Computed values

Task: estimate the HISS+SOC result for the (110) surface of Cs2SiH6 in Fm-3m (5.9 Å film).
Answer: theoretical lowest direct band-gap energy E_dir 3.677 eV

Q: What does HSE06 hybrid DFT give for a (110) slab of Cu1 Sc2 Y1 (≈8-Å-thick layer with the outermost Sc substituted by Li, indices in the ordered crystal's lattice basis)?
A: The theoretical E_gap is 0.0 eV.

Task: estimate the r2SCAN meta-GGA result for CoPdNi in P3m1.
Answer: N(E) within ~0.4 eV of E_F 1.022 states/eV per atom, spin polarization near E_F -67.02 % and largest local spin magnetic moment μ_spin 2.103 μB

Q: What does GGA-PBEsol give for Bi1 Sb3 Te6 in #44 (remark: without LO-TO splitting)?
A: The ω_max(Γ) is 140 cm⁻¹.